DFT results

Lu4S5O3 (space group Cm, No. 8) by hybrid DFT (HSE06) => theoretical electronic band gap 3.38 eV
BaAl2Te4(1 0 1) (space group P4/nbm, No. 125), 5.2 Å film by hybrid DFT (HSE06) => surface energy σ 0.20 J m-2